{"compound": "HfTiS2Se2", "space_group": "Pm", "system": "sheet, number of layers: 2", "method": "rev-vdW-DF2", "work function [eV]": 5.67}
{"compound": "Ir2CoGe4", "space_group": "C2/m", "system": "(110) surface plane, 9.8 Å thick layer", "method": "r2SCAN+rVV10", "work function [eV]": 4.82}
{"compound": "CuIn3", "space_group": "P2_1/m", "system": "(010) surface plane, 15.8 Å thick layer", "method": "r2SCAN+SOC", "work function [eV]": 4.18}
{"compound": "Ca3Mg4", "space_group": "I4/mmm", "system": "(001) surface plane, 14.7 Å thick layer", "method": "DFT (PBEsol)", "work function [eV]": 2.89}
{"compound": "Ir8Rh", "system": "(100) film, roughly 8 Å in thickness, corresponding to a {110} face of the cubic parent", "method": "vdW-DF-cx", "work function [eV]": 5.13}
{"compound": "Au3Ag2CuIn2", "space_group": "Cm", "system": "(010) surface plane, 4.5 Å thick layer", "method": "DFT (PBEsol)", "work function [eV]": 4.69}
{"compound": "MgSc5Se6", "space_group": "C2/m", "system": "(010) surface plane, 17.2 Å thick layer", "method": "GAM", "work function [eV]": 3.04}
{"compound": "BaRu2O6", "space_group": "Pbam", "system": "(010) surface plane, 10.1 Å thick layer", "method": "DFT (PBEsol)", "work function [eV]": 5.37}
{"compound": "Ca2Cu3Ge", "space_group": "P6_3/mmc", "system": "(10-10) surface plane, 9.2 Å thick layer", "method": "r2SCAN meta-GGA", "work function [eV]": 2.63}
{"compound": "W5Mo3", "space_group": "P4/mmm", "system": "(110) surface, 8.9 Å film", "method": "r2SCAN+SOC", "work function [eV]": 4.80}
{"compound": "NiSiP2", "space_group": "P3m1", "system": "(11-20) surface, 8.6 Å film", "method": "r2SCAN meta-GGA", "work function [eV]": 5.13}
{"compound": "Pb4S3Se", "space_group": "Pmmn", "system": "(100) surface plane, 6.3 Å thick layer", "method": "DFT (PBEsol)", "work function [eV]": 4.34}
{"compound": "AlBAs2", "space_group": "R3m", "system": "(11-20) surface plane, 5.5 Å thick layer", "method": "DFT (PBEsol)", "remark": "doubtful", "work function [eV]": 5.02}
{"compound": "W2ReS4Se2", "space_group": "Cm", "system": "sheet, 1 layer thick", "method": "r2SCAN+D3(BJ)", "remark": "doubtful", "work function [eV]": 4.14}
{"compound": "Ta2Mo2CN", "space_group": "P-3m1", "system": "(10-10) surface, 13.4 Å film", "method": "r2SCAN meta-GGA", "work function [eV]": 3.85}
{"compound": "Pt5Au", "space_group": "P4/mmm", "system": "(110) surface plane, 3.9 Å thick layer", "method": "r2SCAN meta-GGA", "work function [eV]": 5.75}
{"compound": "Ti2W2C3", "space_group": "C2/m", "system": "(001) surface plane, 5.1 Å thick layer", "method": "HISS", "work function [eV]": 4.34}
{"compound": "ZrTiAg", "space_group": "I4mm", "system": "(110) surface, 8.7 Å film", "method": "DFT (PBEsol)", "work function [eV]": 3.86}
{"compound": "Mg2ScPd2", "space_group": "P-3m1", "system": "(10-10) surface plane, 11.7 Å thick layer", "method": "DFT (PBEsol)", "work function [eV]": 3.91}
{"compound": "Y5Ir2", "system": "(001) film, around 7 angstroms thick, outermost iridium swapped out for ruthenium", "method": "HSE06 hybrid DFT", "work function [eV]": 3.15}
{"compound": "Y6GaSb2", "space_group": "P-62m", "system": "(10-10) surface plane, 14.1 Å thick layer", "method": "r2SCAN meta-GGA", "work function [eV]": 3.13}
{"compound": "Ba3Mg2", "space_group": "P4/mmm", "system": "(110) surface plane, 12.1 Å thick layer", "method": "DFT (PBEsol)", "work function [eV]": 2.51}
{"compound": "Zr2Ti3C5", "space_group": "Immm", "system": "(001) surface, 7.9 Å film", "method": "SOGGA", "work function [eV]": 3.34}
{"compound": "RuIr3Co", "system": "(001) film, about 10 Å thick (on the ordered crystal's own axes)", "method": "DFT-LDA", "work function [eV]": 5.39}
{"compound": "Zr5Mo", "space_group": "P4/mmm", "system": "(101) surface plane, 6.4 Å thick layer", "method": "SOGGA", "work function [eV]": 3.41}
{"compound": "La3Pd2Sn4", "space_group": "C2/m", "system": "(010) surface, 7.0 Å film", "method": "vdW-DF-cx", "work function [eV]": 3.39}
{"compound": "NiCuSn2", "space_group": "P-3m1", "system": "(10-10) surface plane, 13.9 Å thick layer", "method": "DFT (PBEsol)", "work function [eV]": 4.37}
{"compound": "AuAg3", "space_group": "C2/m", "system": "(010) surface plane, 7.2 Å thick layer", "method": "r2SCAN meta-GGA", "work function [eV]": 4.35}
{"compound": "FeIrB", "system": "(100) film, about 8 Å thick (on the ordered crystal's own axes), with Co for the outermost Fe", "method": "HSE06 hybrid DFT", "remark": "doubtful", "work function [eV]": 4.97}
{"compound": "Pd5AgZn4", "space_group": "P4/mmm", "system": "(110) surface, 8.2 Å film", "method": "AM05", "work function [eV]": 4.26}
{"compound": "SrPd2Sb2", "system": "(100) film, around 14 angstroms thick, outermost palladium swapped out for nickel", "method": "HSE06 hybrid DFT", "work function [eV]": 4.04}
{"compound": "NiZn13", "space_group": "C2/m", "system": "(110) surface, 12.0 Å film", "method": "HSE06 hybrid DFT", "work function [eV]": 4.45}